Calculated properties

formula & method & interfacial work of separation [J/m2] & shortest interfacial contact distance [Å] & interface dipole potential [eV] \\
\hline
Ca2ZnN2(001)/BaHfN2(001) interface & r2SCAN+rVV10 & 1.06 & 2.39 & 0.23 \\